rutile MgF2 (P42/mnm), interstitial C
functional: DFT (r2SCAN)
d_min(C–F), q = +4: 1.32 angstrom

rhombohedral AlF3, C_{Al}
functional: DFT (r2SCAN)
d_min(C–F), q = +1: 1.31 angstrom
carbon displacement from the lattice site in the +1 charge state: 0.61 angstrom
d_min(C–F), q = 0: 1.36 angstrom
carbon displacement from the lattice site in the 0 charge state: 0.52 angstrom
d_min(C–F), q = -1: 1.42 angstrom
carbon displacement from the lattice site in the -1 charge state: 1.76 angstrom

CaF2 (Fm-3m), interstitial C
functional: DD-RSH-CAM
remark: the guest may have taken a host atom's site
d_min(C–F), q = +4: 1.27 angstrom